DFT results

optB88-vdW//rev-vdW-DF2 gives CNC(CH₃)NC* dissociation to CNC(CH₂)NC* + H* at the (111) surface of rhodium (remark: the same calculation in rev-vdW-DF2 missed its lab check) an activation energy from the adsorbed reactant of 1.58 eV.
ωB97M-V//ωB97X-D3(BJ) predicts that the gas-phase dissociation SiCl2(NCMe) → SiCl(NCMe) + Cl (NCMe: acetonitrile) (remark: not checked against measurements) has a D_0 of 4.16 eV.
PBEsol ΔSCF on r2SCAN+rVV10 geometries gives an N atom (in C8H25N4Sn; bonded to 2 C and Sn) of reacted Sn(NMe2)4 (turned into C8H25N4Sn (with H from the slab, on Hf and O)) on hydroxylated m-HfO₂(1̄11) slab with 2.3 singly coordinated and 2.3 bridge-bonded OH groups per nm² of surface (coverage 0.76 per nm²) (remark: not checked against measurements; other products may be lower) a ΔBE(N 1s) relative to N bound to 2 C and Sn in TDMASn vapor of -0.31 eV.
LAK on r2SCAN geometries gives a Zn atom (neighbours O at 2.00, 2.09, 2.09 and 2.17 Å; H at 1.71 Å; nearest metal In at 3.01 Å; 1.71 Å from the defect) at an O vacancy holding two H (charge 0; as two H on metals; the missing O was bonded to 2 Ga and 1 Zn; nearest metals Ga at 1.9 Å, Zn at 2.1 Å, Ga at 2.5 Å, Ga at 3.1 Å and Zn at 3.4 Å) in amorphous InGaZnO₄ (remark: such values missed their lab check; a learned potential made the glass) a ⁶⁷Zn NMR quadrupolar coupling parameter C_Q of 15.2 MHz and an electric field gradient asymmetry parameter of 0.75.
r2SCAN+rVV10 predicts that the etch step (*Ge)(*GeH)(*Si)Si(OH) + HF(g) + H2O(g) → (*Ge)(*GeH)(*Si)SiF + H2O(g) + H2O(g) (HF replacing OH, with H2O as the proton's relay) on OH/H-terminated Si₀.₅Ge₀.₅(100) (OH on Si and H on Ge in each dimer, alternating sides of the row) (at the Si that starts bonded to O at 1.66, Si at 2.36, Ge at 2.40 and Ge at 2.47 Å, whose 1.66 Å bond breaks, 1.22 nm² cell) (remark: one random arrangement of the alloy) has a d(Si–F) of the new bond in the product of 1.62 Å.
r2SCAN+rVV10//rev-vdW-DF2 predicts that loss of one H atom from adsorbed CH₃NCH to the surface, forming CH₂NCH* and H*, on Al-terminated CuAl₂(001) (θ phase) (remark: the same calculation in rev-vdW-DF2 missed its lab check) has an activation energy from the adsorbed reactant of 0.96 eV.
PBE0-D3(BJ)//ωB97X-D3(BJ) predicts that the gas-phase diatomic MoCl dissociating to Mo + Cl (remark: not checked against measurements) has a D_0 of 3.75 eV.
r2SCAN meta-GGA gives an O vacancy near the interface of HfO₂/SiO₂ on the (001) surface of Si (3.5 Å into the amorphous HfO2 from interface 2, the first interface of SiO2 with HfO2, at a site bonded to 3 Hf) (remark: one site in one model; a metastable level in HSE06; the glass itself may hold the carrier; a nearby site is lower; a lower state of another sort isn't counted; the same calculation in HSE06 missed its lab check) an ε(+1/0) − E_VBM, Si of 0.67 eV.
B2GP-PLYP-D3(BJ)//ωB97X-D3(BJ) gives the gas-phase dissociative ionization e⁻ + SnOF → SnO⁺ + F + 2 e⁻ (remark: not checked against measurements) a thermochemical threshold Eth(0 K) of 12.53 eV.
transition-state theory on HSE06-D3(BJ)//r2SCAN+rVV10 predicts that the reaction Ru(EtCp)2 → C14H17Ru* + H* (by C-H scission; Ru(EtCp)2 = bis(ethylcyclopentadienyl)ruthenium) at a full inhibitor layer of aniline (bound by aniline + OH* → C6H6N* + H2O; 4.2 per nm²) on Cu₂O(100) with a bridging OH density of 5.6 nm⁻², as a model of the native oxide on Cu (1.43 nm² cell, gas at 10 Pa) (remark: not checked against measurements; a surface atom is drawn up, over an unknown barrier; from a constrained structure, not a true saddle; the final products' energy is unknown; with estimated vibrations) has a log10 of the net rate per site in s⁻¹ at 150 °C, for this reaction in the absence of competing ones of -37.4, a log10 of the net rate per site in s⁻¹ at 250 °C, for this reaction in the absence of competing ones of -30.3 and a log10 of the net rate per site in s⁻¹ at 350 °C, for this reaction in the absence of competing ones of -25.5.
r2SCAN+rVV10 predicts that SiH4 adsorbed on fluorinated α-Al2O3(1-102), with 8.2 terminal F and 8.2 bridging F per nm² (coverage 0.82 per nm², intact) (remark: not checked against measurements; the surface is metastable, as it has a lower form) has an adsorption energy E_ads (negative = exothermic) of -0.22 eV.
transition-state theory on rev-vdW-DF2//r2SCAN+rVV10 predicts that the reaction [C4H9S]* + Si2Cl6 → Cl* + [C4H9S]Si(SiCl3)Cl2 at a full inhibitor layer of butanethiol (bound by BuSH → C4H9S* + ½ H2; 6.1 per nm²), less one molecule per cell, on bare (111) face of copper (1.48 nm² cell, gas at 10 Pa) (remark: not checked against measurements; with estimated vibrations) has a log10 of the net rate per site in s⁻¹ at 250 °C, for this reaction in the absence of competing ones of -16.7, a log10 of the net rate per site in s⁻¹ at 400 °C, for this reaction in the absence of competing ones of -13.0 and a log10 of the net rate per site in s⁻¹ at 550 °C, for this reaction in the absence of competing ones of -10.6.
r2SCAN meta-GGA predicts that an O atom (bonded to 3 In and 1 Zn at 2.13 to 2.20 Å) in a-InGaZnO (In:Ga:Zn = 3:1:2) (defect-free, quenched sample 7) (remark: such values missed their lab check; a learned potential made the glass; the sign means little, as η is near 1) has a ¹⁷O QCC (C_Q) of 1.24 MHz and an electric field gradient asymmetry parameter of 0.94.
HSE06 on r2SCAN geometries predicts that an extra Sb atom in organosilicate glass (SiCOH) with one methyl group to each Si (charge +2, Fermi level at mid-gap, mean over cells' lowest sites) (remark: not checked against measurements; the glass is a bond-switching model) has a solution energy (atomic Sb reference) of 3.13 eV.
ωB97M-V//ωB97X-D3(BJ) predicts that dissociative ionization of gas-phase SiHF₂Cl by electron impact to give SiF₂Cl⁺ + H + 2e⁻ (remark: not checked against measurements) has a thermochemical threshold Eth(0 K) of 12.60 eV.
r2SCAN+rVV10 predicts that one Ar atom in amorphous SiOCN with 11% H (modelled as Si40O40N18C10H14) (at one cell's lowest site, centred 2.78 Å from the nearest atom of the undisturbed glass, closest contact Ar to H 2.78 Å) (remark: not checked against measurements; the glass is a bond-switching model) has a solution energy E_sol (gas-phase reference, negative = bound) of -0.28 eV and a ZPE correction to the solution energy of 0.01 eV.
ωB97X-D3(BJ) gives gaseous Ge(SH)3⁺ (singlet, cation of: tris(sulfanyl)germanium) a ZPVE of 0.821 eV, a lowest harmonic frequency of 129 cm⁻¹ and a highest ν_harm of 2723 cm⁻¹.
ωB97M-V//ωB97X-D3(BJ) predicts that the fragmentation of gaseous RuI(CO)₃⁺ to Ru(CO)₃⁺ and a neutral I atom (remark: not checked against measurements) has a dissociation energy (T = 0 K) of 1.78 eV.
harmonic transition-state theory on r2SCAN+rVV10//rev-vdW-DF2 gives the reaction Ru(CH3CH)Cp(CO)2* → RuCp(CO)2* + CH3CH* on Ru(10-15) (remark: the same calculation in rev-vdW-DF2 missed its lab check on barriers) a log10(kf/s⁻¹) at 200 °C of 12.7, a log10(kf/s⁻¹) at 300 °C of 12.7, a log10(kf/s⁻¹) at 400 °C of 12.6 and a log10 of the reverse rate constant in s⁻¹ at 300 °C, per site at unit coverages of -1.0.
HSE06 (relaxed in HSE06) gives missing oxygen atom in amorphous In-Ga-Zn oxide with In, Ga and Zn in the atomic ratio 5:1:3 (remark: a learned potential made the glass; not checked against measurements) a site-to-site spread (SD) of the lowest single-jump vacancy barrier, q = +2 of 0.35 eV.
rev-vdW-DF2 gives the reaction Mo(C6H6)* → Mo(cyclo[CCHCHCHCHCH])* + H* on Mo(111) (remark: this method missed its lab check) an activation energy from the adsorbed reactant of 0.82 eV.
B3LYP-D4/C-PCM gives the fifth intermediate in the aqueous cleavage of the Si-N bond of Si(OSiH3)(NH2)2-NHSiH3 (a cluster model of silicon oxynitride) by water (helped by H3PO4) (3 further explicit waters, etchant at 1 mol/L, associative path; at this point: adduct) an interatomic distance r(Si-N) for the bond to the departing group of 1.726 Å.
DD-PBE0 on HSE06 geometries predicts that Ni on Ga's site in beta-Ga2O3 in C2/m (charge 0, spin 1/2, on the Ga site with 6 O at a mean 2.00 Å, about C1 symmetry, nucleus: Ga with 4 O at 1.81 to 1.87 Å, 3.37 Å from the atom with the most spin) (remark: the isotropic part lacks core polarization) has an A_iso(⁶⁹Ga) of 8.96 MHz and a ⁶⁹Ga anisotropic hyperfine parameter b (A∥ = a + 2b) of 1.79 MHz.
ωB97M-V//ωB97X-D3(BJ) predicts that gaseous MoBr(CO)4⁺ (cation of: bromotetracarbonylmolybdenum) (remark: a ground state's spin is unsure) has a ground-state multiplicity of 1.